AlI2(a) → AlI(a) + I(a) on the Cu(111) facet | optB88-vdW//rev-vdW-DF2 (remark: the same calculation in rev-vdW-DF2 missed its lab check; the saddle has no imaginary mode on a rigid slab; the top lies below the separated reactants or products) | activation energy from the adsorbed reactant -0.01 eV
amorphous 4:2:3 indium-gallium-zinc oxide, In atom (bonded to 5 O at 2.07 to 2.30 Å), defect-free, quenched sample 5 | r2SCAN with semicore states (remark: such values missed their lab check, which had only other elements; a learned potential made the glass) | ¹¹⁵In quadrupolar coupling constant C_Q 335 MHz
methylated amorphous SiO2 (a model of SiOCH), with 2.8 Si-CH3 and 1.4 OH per nm², acetic acid adsorbed, 1.45 nm² cell, gas at 10 Pa | transition-state theory on HSE06-D3(BJ)//r2SCAN+rVV10 (remark: not checked against measurements; a lower, reacted state exists; one patch of a glass that a learned potential made; the slab may have a lower form) | log10 of the equilibrium fractional coverage by the intact molecule at 250 °C, ignoring reactions -5.4
h-BN-like bulk Al0.67Sc0.33N (layers kept flat) with 12.5% of the cations replaced by Ca and 4.17% of the N atoms removed for charge compensation, stress-free, one quasi-random Al26Sc16Ca6N46 cell | r2SCAN+rVV10 (remark: the same calculation in HSE06 missed its lab check) | calculated E_gap (counting any defect levels) 1.45 eV
m-HfO2, zirconium-vacancy pair (Zr_{Hf}–Va_{O}), on the O site with 3 Hf neighbours at a mean 2.08 Å, net spin 0 μB at charge +2 and 1 μB at charge +1 | HSE06 (remark: such values missed their lab check) | lattice relaxation energy in charge state +2, starting from the relaxed structure of charge state +1 1.22 eV | Huang–Rhys factor S for relaxation in charge state +2 from the geometry of charge state +1 37 | effective phonon energy ħΩ in charge state +2, along the +2/+1 configuration coordinate 27 meV | lattice relaxation energy in charge state +1, starting from the relaxed structure of charge state +2 1.20 eV | Huang–Rhys factor S for relaxation in charge state +1 from the geometry of charge state +2 36 | effective phonon energy ħΩ in charge state +1, along the +2/+1 configuration coordinate 28 meV
the gas-phase dissociative ionization e⁻ + TaBr → Ta⁺ + Br + 2 e⁻ | CCSD(T)//ωB97X-D3(BJ) (remark: not checked against measurements; a ground state's spin is unsure; an atom's spin-orbit lowering may be too small) | thermochemical reaction threshold ΔE(0 K) 11.20 eV
F adatom on a bare GaN(10-10) slab, coverage 1.01 per nm² | r2SCAN+rVV10 (remark: not checked against measurements) | Ead (negative values indicate attraction to the surface) -3.96 eV | adsorption energy relative to ½ F2 -3.10 eV
amorphous 2:1:1 indium-gallium-zinc oxide, O atom (bonded to 2 In and 2 Zn at 1.92 to 2.17 Å), defect-free, quenched sample 3 | LAK on r2SCAN geometries (remark: such values missed their lab check; a learned potential made the glass) | electric quadrupole coupling constant C_Q of the O-17 nucleus 0.75 MHz